DFT results

| formula | symmetry | case | method | remark | result | experiment |
|---|---|---|---|---|---|---|
| TiVO$_3$ | R$\bar{3}$ | $\mathrm{Vac_{V}}^{0}$, 40-atom simulation cell | DFT-PBE | not the ground state; doubtful: the moment doesn't fit the electron count, so bands are partly filled on this k-mesh | total magnetic moment per cell 18.69 Bohr magnetons; max. atomic spin moment m$_s$ 2.068 Bohr magnetons | - |
| Mg$_3$ZnS$_2$O$_2$ | Cmmm | - | BLYP+D3 | - | E$_f$ -1.81 eV/atom | - |
| K$_6$Cl$_5$Br | P2/m | (110)-oriented surface, 3.9 Å thick film | DFT-PBE | - | nearest-neighbor distance averaged over all atoms 2.911 Å; geometric slab thickness excluding atomic radii 3.262 Å; minimum nearest-neighbour distance 2.826 Å | - |
| 4H-Ge | - | (0001)-oriented surface, 6.6 Å thick hydrogen-passivated film | DFT-r2SCAN | - | electron affinity χ 3.75 eV | - |
| Cd$_6$SSe$_5$ | Cm | $\mathrm{V_{Cd}}^{0}$ (site 4 of 6), 24 atoms per supercell, pure elements as reference | DFT-r2SCAN | - | formation energy E$_f$ 3.96 eV | - |
| tetragonal SnP | - | - | optB86b-vdW | doubtful: it includes the strain energy of another functional's geometry | E$_f$ -0.06 eV/atom | - |
| AlN | F$\bar{4}$3m | - | PBEsol+D3(BJ)-ATM | - | mean clamped-ion dielectric constant 4.618 | electronic permittivity = 4.2 (zinc blende) |
| monoclinic TiZnTe4 | #10 | - | DFT (LDA) | doubtful: it includes the strain energy of another functional's geometry | E$_f$ -0.30 eV/atom | - |
| rutile-type IrO$_2$ | - | - | DFT-PBE | - | electronic DOS in a window of about ±0.4 eV centered on the Fermi energy 0.469 states/eV per atom | - |
| δ-WN | - | (11$\bar{2}$0)-oriented surface, 8.6 Å thick film | DFT-r2SCAN | - | surface energy per unit area 1.83 J/m2 | - |
| monoclinic Cr5Te8 | C2/m | - | DFT-PBEsol | - | volume per atom 23.8 Å³ per atom | - |
| ordered Mo$_{0.5}$W$_{0.5}$S$_2$ | P$\bar{6}$m2 | $\mathrm{W_{Mo}}^{0}$, 24-atom supercell at +1.6% equibiaxial strain parallel to (0001), pure elements as reservoirs | rev-vdW-DF2 | - | formation energy E$_f$ 0.19 eV | - |
| Ta$_2$W | Fmmm | (100)-oriented surface, 9.7 Å thick film | DFT-PBE | doubtful: it includes the strain energy of another functional's geometry | surface energy per unit area 3.13 J/m2 | - |
| Pb$_3$ZrTi$_2$O$_9$ | Cm | $\mathrm{Pb_{Ti}}^{0}$ (5-fold site), 30 atoms per supercell, pure elements as reference | DFT-PBEsol | - | formation energy E$_f$ 7.65 eV | - |
| InGaO$_3$ | R$\bar{3}$ | (0001)-oriented surface, 9.5 Å thick film | DFT-PBEsol | - | theoretical band gap E$_g$ 1.69 eV | bulk InGaO3 (β-Ga2O3 type, C2/m): band gap = 3.3 eV (approximate) |
| ordered In$_{0.5}$Ga$_{0.5}$Bi | R3m | $\mathrm{Se_{Bi}}$ (next to 3 Ga and 1 In), x_Se = 25% | DFT (LDA) | - | lattice constant a 4.570 Å; lattice parameter c 21.56 Å; mean dopant–neighbour distance over the 4 closest atoms 2.671 Å; per-atom volume change ΔV/V$_0$ -3.755 % | - |
| AgAuPdSn | Pmn21 | (100) surface, 9.4 Å film | AM05 | - | work function φ 4.61 eV | - |
| MoB | C2/c | $\mathrm{W_{Mo}}$, site fraction 1/14 | SevenNet-l3i5 (machine-learned potential) | - | energy of substitution 0.18 eV | - |
| TaW3 | R-3m | (0001) surface, 5.6 Å film | DFT-r2SCAN | doubtful: it includes the strain energy of another functional's geometry | surface energy per unit area 3.69 J/m2 | - |
| NaCl-type LaAs | - | (001)-oriented surface, 6.2 Å thick film | DFT-PBEsol | doubtful: it includes the strain energy of another functional's geometry | surface energy per unit area 0.65 J/m2 | - |
| RuIr | P4/mmm | (110)-oriented surface, 5.7 Å thick film | DFT-r2SCAN | - | electronic DOS in a window of about ±0.2 eV centered on the Fermi energy 1.388 states/eV per atom | - |
| NbW$_3$Ti$_2$C$_6$ | C2/m | (010)-oriented surface, 9.2 Å thick film | DFT-PBEsol | - | electronic DOS in a window of about ±0.2 eV centered on the Fermi energy 0.420 states/eV per atom | - |
| Zr$_4$AuP | P4/mcc | - | PET-OMAD-S (machine-learned potential) | - | compression modulus 117 GPa | - |
| ordered Mg$_{0.5}$Zn$_{0.5}$O | P3m1 | (11$\bar{2}$0)-oriented surface, 4.9 Å thick film | DFT-PBEsol | - | surface energy per unit area 1.26 J/m2 | - |